Calculations on a surface Ir atom (bonded to O and 9 Ir, and to C and Co of the adsorbate; 1.1 Å below the adsorbate-free surface's top heavy atom) beside reacted CoCp(CO)2 (split into C6H5CoO (on Ir) and CO (on Ir)) on O-covered Ir(111) (0.25 ML, fcc sites, 2×2) (coverage = 0.98/nm2) with PBEsol ΔSCF on r2SCAN+rVV10 geometries (remark: its lab check passed, but had no case like this; other products may be lower) yield a binding energy of the Ir 4f7/2 photoemission line (zero at the Fermi level, calibrated using one measured line) of 60.96 eV and an Ir 4f7/2 binding energy shift relative to the substrate peak of 0.15 eV.